Simulation summary

With WC, we obtain for Al6Cu3Ru [P3m1, No. 156] (remark: doubtful: it includes the strain energy of another functional's geometry) an E_f of -0.31 eV per atom.
With B3PW91, we obtain for BiAlSe [Pnma, No. 62] a calculated E_g^dir of 1.876 eV and a median energy of optical excitations of 4.648 eV.
With optPBE-vdW, we obtain for InCr4Mo [F-43m, No. 216] a DOS near E_F (about ±0.2 eV) of 0.726 states/eV per atom.
With hybrid DFT (HSE06), we obtain for SnRu4Nb3 [R-3m, No. 166] an E_f of -0.38 eV per atom.
Calculations on UNBr [P4/nmm, No. 129] with rVV10 yield an elastic tensor component C44 of 19.51 GPa, a maximum spin magnetic moment on a single atom of 1.594 μ_B and a Poisson's ratio (Hill) of 0.250.
With DFT (r2SCAN), we obtain for Co4ZnSi3 [R3] (-2.4% biaxial strain in the (0001) plane, other dimensions held) an average nearest-neighbor distance of 2.248 Å, a smallest first-neighbour distance of zinc of 2.368 Å and a longest Zn bond length in the first coordination shell of 2.688 Å.
Calculations on ScICl [P1, No. 1] ((001) in-plane biaxial strain of +1.5%) with r2SCAN+D3(BJ) (remark: doubtful: the average over energy may be far from the value at the Fermi level itself, and can even change the other way) yield a DOS near E_F (about ±0.4 eV) of 0.558 states/eV per atom.
With PET-OMAD-S+D3(BJ) (machine-learned potential), we obtain for AuAgCaGeS4 [C2, No. 5] an E_f of -0.75 eV per atom.